{"compound": "bulk AlP (F-43m) in which Se substitutes for 6.25% of the P (N_Se = 1.5×10²¹ cm⁻³)", "system": "periodic array of neutral dopants, at the undoped r2SCAN lattice, no spin-orbit coupling", "method": "TASK on r²SCAN geometries", "remark": "not checked against measurements", "εF − εc for the undoped host with a jellium background at matched electron concentration [eV]": 0.567}